Simulation summary

WS3 (space group Pm-3m)
functional: rSCAN
remark: doubtful: it includes the strain energy of another functional's geometry
energy relative to the P4/nmm phase: 88.42 meV atom⁻¹